Within B3LYP-D4/C-PCM, the second transition state in the aqueous cleavage of the In-O bond of In(OH)2(H2O)-OIn(OH)2(H2O) (a cluster model of In2O3) by H2PO4⁻ (3 further explicit waters, etchant at 1 mol/L, a path on which the metal first binds the new group; at this point: In-O breaks) is found to have a In-O distance (bond to the leaving group) of 2.970 Å and a magnitude of the imaginary frequency of 96 cm-1.
Within B3LYP-D4/C-PCM, the first intermediate in the aqueous cleavage of the In-O bond of In(OH)2(H2O)-OIn(OH)2(H2O) (a cluster model of In2O3) by two HF (3 further explicit waters, etchant at 1 mol/L, its parts already together, a path on which the metal first binds the new group; at this point: with the bond whole and a new group other than water on the metal) is found to have a In-O distance (bond to the leaving group) of 2.171 Å, a In-F distance (new bond) of 2.078 Å and an angle between the new bond and the bond to the leaving group of 162 degrees.